Simulation summary

According to transition-state theory on r2SCAN+rVV10, one N2 molecule in MgSiO3 (amorphous) (at one cell's bottleneck, in a ring of 3 Mg, 3 Si and 6 O atoms, centred 1.32 Å from the nearest atom of the undisturbed glass, closest contact N to Mg 2.33 Å) (remark: not checked against measurements; a learned potential made the glass; bonds of the glass change; a lower path may be missing; the top is approximate, as no saddle converged; uncertain by an order of magnitude or more; a real film may be far more permeable) has a decimal logarithm of the permeability P (mol m⁻¹ s⁻¹ Pa⁻¹) of that simulation cell in the dilute-gas limit at 25 °C of -72.0, a decimal logarithm of the permeability P (mol m⁻¹ s⁻¹ Pa⁻¹) of that simulation cell in the dilute-gas limit at 200 °C of -51.0, a decimal logarithm of the permeability P (mol m⁻¹ s⁻¹ Pa⁻¹) of that simulation cell in the dilute-gas limit at 400 °C of -40.4 and a decimal logarithm of the permeability P (mol m⁻¹ s⁻¹ Pa⁻¹) of that simulation cell in the dilute-gas limit at 900 °C of -29.5.

According to transition-state theory on r2SCAN+rVV10, one triplet O2 molecule in Al3O3N (amorphous) (in the limiting constriction of one cell, whose centre lies 1.4 Å from the nearest atom of the undistorted network, shortest contact 1.93 Å for O···Al) (remark: not checked against measurements; a learned potential made the glass; bonds of the glass change; the search can miss sites where the gas takes an electron or reacts; for the intact gas, which may also react with the glass; the gas reacts beyond the saddle; the gas is partly an ion, which semilocal DFT favours; some of the gas's spin passes to the glass; a lower path may be missing; uncertain by an order of magnitude or more; a real film may be far more permeable) has a decimal logarithm of the permeability P (mol m⁻¹ s⁻¹ Pa⁻¹) of that simulation cell in the dilute-gas limit at 25 °C of -98.1, a decimal logarithm of the permeability P (mol m⁻¹ s⁻¹ Pa⁻¹) of that simulation cell in the dilute-gas limit at 200 °C of -67.8 and a decimal logarithm of the permeability P (mol m⁻¹ s⁻¹ Pa⁻¹) of that simulation cell in the dilute-gas limit at 400 °C of -52.4.

At the transition-state theory on r2SCAN+rVV10 level, one triplet O2 molecule in TiO2 (amorphous) (in the limiting constriction of one cell, whose centre lies 1.35 Å from the nearest atom of the undistorted network, shortest contact 2.16 Å for O···Ti) (remark: not checked against measurements; a learned potential made the glass; bonds of the glass change; the search can miss sites where the gas takes an electron or reacts; what the saddle joins is unconfirmed; the gas is partly an ion, which semilocal DFT favours; some of the gas's spin passes to the glass; the barrier is only a lower bound for its path; a lower path may be missing; the top is approximate, as no saddle converged; uncertain by an order of magnitude or more; a real film may be far more permeable) shows a decimal logarithm of the permeability P (mol m⁻¹ s⁻¹ Pa⁻¹) of that simulation cell in the dilute-gas limit at 25 °C of -73.8, a decimal logarithm of the permeability P (mol m⁻¹ s⁻¹ Pa⁻¹) of that simulation cell in the dilute-gas limit at 200 °C of -52.4 and a decimal logarithm of the permeability P (mol m⁻¹ s⁻¹ Pa⁻¹) of that simulation cell in the dilute-gas limit at 400 °C of -41.5.

At the transition-state theory on r2SCAN+rVV10 level, one H2O molecule in CaMgSi2O6 (amorphous) (in the limiting constriction of one cell, whose centre lies 1.51 Å from the nearest atom of the undistorted network, shortest contact 1.24 Å for H···O) (remark: not checked against measurements; a learned potential made the glass; bonds of the glass change; for the intact gas, which may also react with the glass; the gas reacts beyond the saddle; a lower path may be missing; uncertain by an order of magnitude or more; a real film may be far more permeable) shows a decimal logarithm of the permeability P (mol m⁻¹ s⁻¹ Pa⁻¹) of that simulation cell in the dilute-gas limit at 200 °C of -24.2, a decimal logarithm of the permeability P (mol m⁻¹ s⁻¹ Pa⁻¹) of that simulation cell in the dilute-gas limit at 400 °C of -22.0 and a decimal logarithm of the permeability P (mol m⁻¹ s⁻¹ Pa⁻¹) of that simulation cell in the dilute-gas limit at 900 °C of -19.6.

At the transition-state theory on r2SCAN+rVV10 level, one triplet O2 molecule in amorphous MgAl2O4 (at one cell's bottleneck, in a ring of 3 Al, 2 Mg and 5 O atoms, centred 1.61 Å from the nearest atom of the undisturbed glass, closest contact O to O 2.21 Å) (remark: not checked against measurements; a learned potential made the glass; bonds of the glass change; the search can miss sites where the gas takes an electron or reacts; for the intact gas, which may also react with the glass; the gas is partly an ion, which semilocal DFT favours; a lower path may be missing; uncertain by an order of magnitude or more; a real film may be far more permeable) shows a decimal logarithm of the permeability P (mol m⁻¹ s⁻¹ Pa⁻¹) of that simulation cell in the dilute-gas limit at 25 °C of -69.5, a decimal logarithm of the permeability P (mol m⁻¹ s⁻¹ Pa⁻¹) of that simulation cell in the dilute-gas limit at 200 °C of -49.6 and a decimal logarithm of the permeability P (mol m⁻¹ s⁻¹ Pa⁻¹) of that simulation cell in the dilute-gas limit at 400 °C of -39.5.

According to transition-state theory on r2SCAN+rVV10, one Ar atom in amorphous Zr2Al2O7 (at one cell's bottleneck, in a ring of 4 Al, 1 Zr and 5 O atoms, centred 1.76 Å from the nearest atom of the undisturbed glass, closest contact Ar to O 2.34 Å) (remark: not checked against measurements; a learned potential made the glass; bonds of the glass change; a lower path may be missing; uncertain by an order of magnitude or more; a real film may be far more permeable) has a decimal logarithm of the permeability P (mol m⁻¹ s⁻¹ Pa⁻¹) of that simulation cell in the dilute-gas limit at 25 °C of -108.6, a decimal logarithm of the permeability P (mol m⁻¹ s⁻¹ Pa⁻¹) of that simulation cell in the dilute-gas limit at 200 °C of -73.8 and a decimal logarithm of the permeability P (mol m⁻¹ s⁻¹ Pa⁻¹) of that simulation cell in the dilute-gas limit at 400 °C of -56.2.

According to transition-state theory on r2SCAN+rVV10, one Kr atom in TiSi2O6 (amorphous) (remark: not checked against measurements; a learned potential made the glass; uncertain by an order of magnitude or more; a real film may be far more permeable) has a dilute-gas permeability at 25 °C (log10 of the value in mol/(m s Pa), median of 5 cells) of -48.3, a dilute-gas permeability at 200 °C (log10 of the value in mol/(m s Pa), median of 5 cells) of -35.8, a dilute-gas permeability at 400 °C (log10 of the value in mol/(m s Pa), median of 5 cells) of -29.5 and a dilute-gas permeability at 900 °C (log10 of the value in mol/(m s Pa), median of 5 cells) of -23.0.

According to transition-state theory on r2SCAN+rVV10, one N2 molecule in HfAl2O5 (amorphous) (at one cell's bottleneck, in a ring of 3 Al, 2 Hf and 5 O atoms, centred 1.62 Å from the nearest atom of the undisturbed glass, closest contact N to O 2.20 Å) (remark: not checked against measurements; a learned potential made the glass; bonds of the glass change; for the intact gas, which may also react with the glass; uncertain by an order of magnitude or more; a real film may be far more permeable) has a decimal logarithm of the permeability P (mol m⁻¹ s⁻¹ Pa⁻¹) of that simulation cell in the dilute-gas limit at 25 °C of -91.6, a decimal logarithm of the permeability P (mol m⁻¹ s⁻¹ Pa⁻¹) of that simulation cell in the dilute-gas limit at 200 °C of -63.5 and a decimal logarithm of the permeability P (mol m⁻¹ s⁻¹ Pa⁻¹) of that simulation cell in the dilute-gas limit at 400 °C of -49.3.